Computed values

Compound	Space group	System	Theory	Remark	Result
alpha-Al2O3	-	Mg hopping between interstitial positions, path: the lowest for long-range travel, charge +2	DFT-r2SCAN	a rival form or path lies close; not checked against measurements	diffusion barrier at -1.5% volume change under isotropic (hydrostatic) strain 3.028 eV; diffusion barrier at +1.5% volume change under isotropic (hydrostatic) strain 2.541 eV; migration barrier E_m (ε_biaxial = -2%, (001) plane) 2.803 eV; migration barrier E_m (ε_biaxial = +2%, (001) plane) 2.682 eV; activation energy for migration in the most favorable orientation, uniaxially stressed along [100] to -1% strain 2.772 eV; activation energy for migration in the most favorable orientation, uniaxially stressed along [100] to +1% strain 2.744 eV
GaN	-	O hopping between interstitial positions, path: the lowest for long-range travel within one plane, charge 0	DFT-r2SCAN	a rival form or path lies close; not checked against measurements	diffusion barrier at -1.5% volume change under isotropic (hydrostatic) strain 1.779 eV; diffusion barrier at +1.5% volume change under isotropic (hydrostatic) strain 1.785 eV; migration barrier E_m (ε_biaxial = -2%, (001) plane) 2.114 eV; migration barrier E_m (ε_biaxial = +2%, (001) plane) 1.716 eV; activation energy for migration in the most favorable orientation, uniaxially stressed along [100] to -1% strain 1.840 eV; activation energy for migration in the most favorable orientation, uniaxially stressed along [100] to +1% strain 1.743 eV
HfO2	Pca21, #29	In hopping between interstitial positions, path: the lowest for long-range travel along one line, charge +3	DFT-r2SCAN	depends on the cell's size; not checked against measurements	diffusion barrier at -1.5% volume change under isotropic (hydrostatic) strain 2.438 eV; diffusion barrier at +1.5% volume change under isotropic (hydrostatic) strain 2.390 eV; migration barrier E_m (ε_biaxial = +2%, (001) plane) 2.370 eV; migration barrier E_m, uniaxially stressed along [100] to -1% strain 2.443 eV; migration barrier E_m, uniaxially stressed along [100] to +1% strain 2.373 eV
HfSiO4	I41/amd, #141	Sn hopping between interstitial positions, path: the lowest for long-range travel along one line, charge +4	DFT-r2SCAN	a rival form or path lies close; not checked against measurements	diffusion barrier at -1.5% volume change under isotropic (hydrostatic) strain 1.312 eV; diffusion barrier at +1.5% volume change under isotropic (hydrostatic) strain 1.262 eV; migration barrier E_m (ε_biaxial = -2%, (001) plane) 1.657 eV; migration barrier E_m (ε_biaxial = +2%, (001) plane) 0.896 eV; activation energy for migration in the most favorable orientation, uniaxially stressed along [100] to -1% strain 1.337 eV; activation energy for migration in the most favorable orientation, uniaxially stressed along [100] to +1% strain 1.166 eV